First-principles data

Calculations on hexagonal V4SnC2S [P-6m2, No. 187] with r2SCAN yield a vanadium 3d density of states at the Fermi energy per eV per vanadium atom of 0.88, a tin 5s density of states at the Fermi energy per eV per tin atom of 0.033, a tin 5p density of states at the Fermi energy per eV per tin atom of 0.16, a carbon 2p density of states at the Fermi energy per eV per carbon atom of 0.059 and a sulfur 3p density of states at the Fermi energy per eV per sulfur atom of 0.068.

Calculations on orthorhombic C3H4N2S [Pbca, No. 61] with r2SCAN yield a bandgap (r2SCAN, SOC not included) of 3.47 eV.

With r2SCAN+U, we obtain for triclinic PbFe2(SeO3)4 [P1, No. 1] a formation enthalpy of -1.21 eV per atom.

Calculations on tetragonal Y2MgZn4Ga3 [P-4m2, No. 115] with r2SCAN yield an Y-site Vzz of 4.66 ×10²¹ V/m², an asymmetry parameter of the electric field gradient at Y of 0.67, a Mg-site Vzz of -0.90 ×10²¹ V/m², an asymmetry parameter of the electric field gradient at Mg of 0.00, a Mg quadrupolar coupling constant CQ (absolute value) of 4.35 MHz and a highest NQR transition frequency for Mg of 1.30 MHz.